DFT results

PBEsol+SOC predicts that C11b MoSi₂ has a DOS within ~0.2 eV of EF of 0.088 states/eV per atom.
PBEsol predicts that a 2D form of HfTe₂ has a DOS within ~0.2 eV of EF of 0.245 states/eV per atom.
revPBE gives TaTiN₂ in P4/mmm, tetragonal ((001) biaxial strain, ε = +2.4%) a DOS within ~0.2 eV of EF of 0.474 states/eV per atom, an average vF of 7.873 10⁵ m/s and a ⟨σ∥⟩ (tension positive) of 14.84 GPa.
r2SCAN gives AgCuAl in P3m1, trigonal a DOS within ~0.2 eV of EF of 0.281 states/eV per atom and an average vF of 9.786 10⁵ m/s.
PBEsol gives SrCu₂O₃ in Cmmm, orthorhombic (3 GPa) a DOS within ~0.2 eV of EF of 0.305 states/eV per atom.
PBEsol predicts that SbAl₂BN₄ in Cm, monoclinic (5 GPa) has a DOS within ~0.2 eV of EF of 0.114 states/eV per atom.
PBE gives ZnNiSb₂ in P3̄m1, trigonal (cell parameters taken from AuNiSb₂) a DOS within ~0.2 eV of EF of 0.428 states/eV per atom and an average vF of 6.023 10⁵ m/s.
PBE predicts that NbC in P6̄m2, hexagonal has a DOS within ~0.2 eV of EF of 0.835 states/eV per atom and an average vF of 3.576 10⁵ m/s.